DFT results

| compound | space group | case | functional | remark | result | experimental value |
|---|---|---|---|---|---|---|
| rock-salt ScBi | Fm-3m | - | optB88-vdW | - | elastic constant C44 23.36 GPa | - |
| ordered Sn0.5Ge0.5Se2 | I-4 | (001) biaxial strain, ε = +1.5% | PET-OMat-S+D3(BJ) (machine-learned potential) | doubtful: it relaxed to a cell whose proportions differ from the given one's by over 8% | energy relative to the unstrained cell 0.614 meV/atom; mean in-plane stress, positive in tension 0.225 GPa | - |
| CuMgSe2 | P-6m2 | - | PBE+D3(BJ) | - | density of states within about 0.4 eV of the Fermi level 0.455 states/eV per atom | - |
| GaVO4 | Cmmm | - | DFT-LDA | - | volume 10 Å³ per atom | - |
| In8AsPSb6 | Imm2 | +1.5% uniaxial strain along [100], other dimensions held | GGA-PBE | doubtful: the gap is so narrow that the bands may be crossed or inverted | calculated smallest direct gap 0.029 eV | - |
| MgCu4O5 | R-3m | - | WC | - | net magnetic moment 0.0 μB per atom | - |
| Ta2Nb2C3Si | R3m | -1.5% [0001] uniaxial strain | DFT-LDA | - | lattice constant a 3.120 Å; lattice constant c 34.85 Å; density 10.38 g/cm³; mean distance to the nearest neighbour 2.239 Å; shortest distance from Si to its first shell of neighbours 2.749 Å; longest distance from Si to its first shell of neighbours 3.120 Å | - |
| Fe2Ni | I4/mmm | starting from the I4/mmm structure | GGA-PBE | - | volume 12 Å³ per atom | - |
| HfZrSnS6 | P3m1 | at 4 GPa | GGA-PBE | - | density of states within about 0.2 eV of the Fermi level 0.410 states/eV per atom | - |
| cubic Li3Bi | - | - | MS2 | - | mean electron effective mass 0.34 electron masses | - |
| AgNiPCl | R3m | - | GGA-PBE | - | mean Fermi velocity 2.301 10⁵ m/s | - |
| NaLi2F3 | I4/mmm | +1% [001] uniaxial strain | HSE06@PBE | - | calculated band gap 9.5 eV | - |
| zinc-blende InSb | F-43m | -0.5% uniaxial strain along [001] | CHGNet 0.3.0 (machine-learned potential) | - | energy relative to the unstrained cell -0.004 meV/atom; uniaxial stress, positive in tension 0.009 GPa | - |
| FePb2TaO6 | Fm-3m | - | HSE | not the ground state | net magnetic moment 0.5 μB per atom | - |
| CsCl-type MgPd | Pm-3m | +3% [001] uniaxial strain | GGA-PBEsol | doubtful | energy relative to the unstrained cell -3.356 meV/atom | - |
| TiPtSi | F-43m | constrained to the HfPtSi lattice | GGA-PBE | - | mean electronic relative permittivity 19.32; long-wavelength refractive index (mean over directions) 4.395; birefringence (extraordinary less ordinary index) 0.000 | - |
| beta-PbO2 | P42/mnm | -1% [001] uniaxial strain | GGA-PBE | - | lowest optical phonon at the zone centre (negative if imaginary) 37.40 cm⁻¹ | - |
| Sn2Re2SeTe7 | P3m1 | - | r2SCAN+rVV10 | - | density 7.882 g/cm³; mean distance to the nearest neighbour 2.829 Å; lattice constant a 3.687 Å; lattice constant c 28.32 Å; mean distance from the Sn site to its 6 nearest neighbours 3.007 Å | - |
| Co3Pt2Cu3Al8 | Pmm2 | +2.4% biaxial strain in the (001) plane | r²SCAN | - | density of states within about 0.4 eV of the Fermi level 0.289 states/eV per atom; spin polarisation near the Fermi level -2.31 %; largest spin moment on one atom 0.920 μB | - |
| ZrSiO4 | P63mc | +1% biaxial strain in the (0001) plane | GGA-PBEsol | - | strain normal to the (0001) plane -1.282 % | - |
| Sr3MgCoO6 | R-3c | ferromagnetic | PBE+U | - | net magnetic moment 0.4 μB per atom | - |
| ordered TiSi0.5Ge0.5 | C2/m | (001) biaxial strain, ε = +1% | PET-MAD-S 1.6 (machine-learned potential) | - | energy relative to the unstrained cell 2.120 meV/atom; mean in-plane stress, positive in tension 2.156 GPa | - |
| ordered In0.5Ga0.5As0.5Sb0.5 | Pmm2 | (001) biaxial strain, ε = -1.5% | PET-MAD-S 1.6 (machine-learned potential) | - | energy relative to the unstrained cell 3.124 meV/atom; mean in-plane stress, positive in tension -1.183 GPa | - |
| SiGe | Pmma | -3% biaxial strain in the (100) plane | Tersoff (force field) | - | lowest optical phonon at the zone centre (negative if imaginary) 178.1 cm⁻¹ | - |
| PbCdSeTe | R3m | +1.5% uniaxial strain along [11-20] | r²SCAN | - | lattice constant a 4.330 Å; lattice constant c 21.09 Å; density 7.581 g/cm³; mean distance to the nearest neighbour 2.967 Å; shortest distance from Pb to its first shell of neighbours 3.091 Å; longest distance from Pb to its first shell of neighbours 3.224 Å | - |
| ZrNb4C2N3 | R3m | (0001) biaxial strain, ε = +1.6% | GGA-PBEsol | - | lattice constant a 3.193 Å; lattice constant c 37.97 Å; density 7.858 g/cm³; mean distance to the nearest neighbour 2.215 Å; shortest distance from Nb to its first shell of neighbours 2.186 Å; longest distance from Nb to its first shell of neighbours 2.270 Å | - |
| HfZr2N3 | P2/m | - | PBE+rVV10L | - | density of states within about 0.4 eV of the Fermi level 0.310 states/eV per atom | - |
| ordered Cd0.4Hg0.4Zn0.2Te | R3m | (0001) biaxial strain, ε∥ = +1.5%, ε⊥ = 0 | GGA-PBE | - | mean distance to the nearest neighbour 2.839 Å; shortest distance from Cd to its first shell of neighbours 2.881 Å; longest distance from Cd to its first shell of neighbours 2.885 Å | - |
| ZrSiC2 | P3m1 | - | PET-MAD-S 1.6 (machine-learned potential) | - | formation energy -0.2 eV per atom | - |
| Pd6GeSi2 | P-6 | - | GGA-PBEsol | - | lattice constant a 6.556 Å; lattice constant c 3.435 Å; density 9.965 g/cm³; mean distance to the nearest neighbour 2.477 Å; shortest distance from Ge to its first shell of neighbours 2.438 Å; longest distance from Ge to its first shell of neighbours 2.741 Å | - |
| ordered Ba0.5Sr0.5HfO3 | P4/mmm | 3 GPa | HSE06@PBE | - | calculated smallest direct gap 5.699 eV | - |
| MnB2 | P6/mmm | (11-20) biaxial strain, ε = -2.4% | GGA-PBE | not the ground state | net magnetic moment 0.6 μB per atom | unstrained MnB2 (AlB2 type, P6/mmm): saturation moment per atom 0.0833 μB (bulk magnetic measurements) |